- SrSiF6 (strontium hexafluorosilicate) in R-3m: r2SCAN+rVV10 shear modulus 37 GPa, Young's modulus 95 GPa
- Cs2Zn3S4 in Ibam: HSE theoretical least direct gap 3.99 eV, theoretical band gap with spin-orbit coupling 3.95 eV
- ZnMgO2 in P3m1: DD-RSH-CAM with spin-orbit coupling theoretical excess of the least direct gap over the band gap by DD-RSH-CAM 0.00 eV
- HgAg2SiSe4 in I-42m: GGA-PBEsol magnetic moment 0.0 μB per atom
- MgSrH4 in Cmc2_1: HSE theoretical least direct gap 4.25 eV
- CsLaZnTe3 in Cmcm: HSE theoretical least direct gap 2.29 eV, theoretical band gap with spin-orbit coupling 2.03 eV; vs experiment: band gap 2.12 eV (orthorhombic, approximate)
- PbSnTe2 in R-3m: HSE06 with spin-orbit coupling excess of the least direct gap over the band gap by HSE06 with spin-orbit coupling 0.00 eV, narrowing of HSE06's band gap by spin-orbit coupling 0.60 eV
- Ir2MnTi in Fm-3m, neutral Mn vacancy (VMn), Mn-rich regime: r²SCAN formation energy 2.1 eV
- HgAg2SiTeSe3(001) in Cm: r2SCAN+rVV10 surface energy 0.4 J/m²
- Ba3WO6 in Fm-3m, element: Li: HSE mean binding energy of Li in the voids 0.41 eV, mean voltage on filling with Li 0.41 V, swelling on filling with Li 12.8 %, theoretical band gap once filled with Li 0.45 eV
- Am2MnN3(103) in Immm: r²SCAN work function 4.1 eV
- Pt3Si2(130) in Cmcm: the study of adsorption in HSE06+D4 (starting from r2SCAN's structures) adsorption energy of H by HSE06+D4 -0.50 eV, adsorption energy of CO by HSE06+D4 -1.10 eV, adsorption energy of H less that of CO by HSE06+D4 0.60 eV